Cu6Pd6Y (C2/m, monoclinic), substitutional Au impurity at the Pd site (site 3 of 3), site fraction 1/12 by r2SCAN+SOC (remark: doubtful: it includes the strain energy of another functional's geometry) → substitution energy 0.1 eV